- W₂MoO₉ [Cmmm], -1.5% biaxial strain in the (010) plane: PET-OMat-S (machine-learned potential) energy difference ΔE with respect to the unstrained lattice 9.996 meV/atom, mean in-plane normal stress in the tension-positive convention -7.112 GPa
- MgZn₃O₄ [P3m1], +2% biaxial strain in the (0001) plane: PET-OMAD-S (machine-learned potential) energy difference ΔE with respect to the unstrained lattice 5.930 meV/atom, mean in-plane normal stress in the tension-positive convention 3.875 GPa
- BiInSb₂Te₆, 2D form, +1.2% biaxial strain in its plane: GGA-PBEsol energy difference ΔE with respect to the unstrained lattice 1.655 meV/atom, average in-plane stress σ_2D (+ tensile, − compressive) 0.838 N/m
- ZrSiO₄ [I4₁/amd], +1.5% uniaxial strain along [001]: rigid-ion Morse (force field) energy difference ΔE with respect to the unstrained lattice 2.958 meV/atom, σ_uniaxial (tensile > 0) 5.702 GPa
- ZrSiC₂ [P6₃mc], -0.75% uniaxial strain along [0001]: MACE-MPA-0 (machine-learned potential) energy difference ΔE with respect to the unstrained lattice 0.459 meV/atom, σ_uniaxial (tensile > 0) -1.479 GPa
- NbWTe₄ [Pmn2₁], -1.2% biaxial strain in the (100) plane: PBE+D3(BJ) (remark: doubtful) energy difference ΔE with respect to the unstrained lattice 2.982 meV/atom
- Si2GeO6 [C222], +3% biaxial strain in the (100) plane, other dimensions held: GGA-PBE energy difference ΔE with respect to the unstrained lattice 19.63 meV/atom, mean in-plane normal stress in the tension-positive convention 6.749 GPa
- PbZrO₃ [Amm2], +1.5% uniaxial strain along [010]: PET-OMat-S (machine-learned potential) energy difference ΔE with respect to the unstrained lattice 1.824 meV/atom, σ_uniaxial (tensile > 0) 2.551 GPa
- GeSiO₄ [Cmmm], -1.5% biaxial strain in the (001) plane: GGA-PBEsol energy difference ΔE with respect to the unstrained lattice 6.111 meV/atom, mean in-plane normal stress in the tension-positive convention -7.324 GPa
- 4H-ZnS [P6₃mc], +4.5% shear strain between [11-20] and [1-100]: Stillinger-Weber (force field) energy difference ΔE with respect to the unstrained lattice 3.015 meV/atom, shear stress τ 1.207 GPa
- Mg₄MnO₅ [I4/mmm], -1% biaxial strain in the (001) plane: MACE-MPA-0 (machine-learned potential) energy difference ΔE with respect to the unstrained lattice 1.652 meV/atom, mean in-plane normal stress in the tension-positive convention -2.678 GPa
- TaNbCo₃Ga [P6̄m2], -2.4% uniaxial strain along [0001], other dimensions held: PET-OMat-S (machine-learned potential) energy difference ΔE with respect to the unstrained lattice 8.289 meV/atom, σ_uniaxial (tensile > 0) -8.643 GPa
- RbLiTa2O6 [Pmm2], +2% uniaxial strain along [100]: GGA-PBEsol energy difference ΔE with respect to the unstrained lattice 5.217 meV/atom, σ_uniaxial (tensile > 0) 6.694 GPa
- ScInSiGeO₇ [P1], +2.4% biaxial strain in the (001) plane: SevenNet-0 (machine-learned potential) energy difference ΔE with respect to the unstrained lattice 8.417 meV/atom, mean in-plane normal stress in the tension-positive convention 4.332 GPa
- Ti₄Si₃Ge [P2/m], +1.5% uniaxial strain along [100]: PET-MAD-S 1.6 (machine-learned potential) energy difference ΔE with respect to the unstrained lattice 0.706 meV/atom, σ_uniaxial (tensile > 0) 1.019 GPa
- RbLuSe2 [R-3m], +4.5% shear strain between [11-20] and [1-100]: SevenNet-0 (machine-learned potential) energy difference ΔE with respect to the unstrained lattice 4.245 meV/atom, shear stress τ 1.020 GPa
- κ-Al₂O₃, -1% biaxial strain in the (001) plane: rigid-ion Morse (force field) energy difference ΔE with respect to the unstrained lattice 2.545 meV/atom, mean in-plane normal stress in the tension-positive convention -4.769 GPa
- HfZrS₄, 2D form, -1.5% biaxial strain in its plane: PET-OMAD-S (machine-learned potential) energy difference ΔE with respect to the unstrained lattice 4.823 meV/atom, average in-plane stress σ_2D (+ tensile, − compressive) -1.405 N/m
- rutile SnO2 [P42/mnm], -3% uniaxial strain along [001], other dimensions held: rigid-ion Morse (force field) energy difference ΔE with respect to the unstrained lattice 14.94 meV/atom, σ_uniaxial (tensile > 0) -13.69 GPa
- InGaNAs [R3m], +4.5% shear strain between [0001] and [1-100]: GGA-PBE energy difference ΔE with respect to the unstrained lattice 3.684 meV/atom, shear stress τ 1.331 GPa
- Sr₂CaTi₂O₇ [I4mm], +2.25% biaxial strain in the (100) plane, other dimensions held: rigid-ion Morse (force field) energy difference ΔE with respect to the unstrained lattice 12.14 meV/atom, mean in-plane normal stress in the tension-positive convention 6.362 GPa
- ZrTiO₄ [Cm], -0.8% uniaxial strain along [010]: PET-OMAD-S (machine-learned potential) energy difference ΔE with respect to the unstrained lattice 0.487 meV/atom, σ_uniaxial (tensile > 0) -1.418 GPa
- Sc2AlN3 [P-3m1], +2% uniaxial strain along [11-20], other dimensions held: rVV10 energy difference ΔE with respect to the unstrained lattice 5.280 meV/atom, σ_uniaxial (tensile > 0) 7.781 GPa
- InGa3P4 [Cm], +3.6% biaxial strain in the (100) plane: PET-MAD-S 1.6 (machine-learned potential) energy difference ΔE with respect to the unstrained lattice 27.24 meV/atom, mean in-plane normal stress in the tension-positive convention 5.393 GPa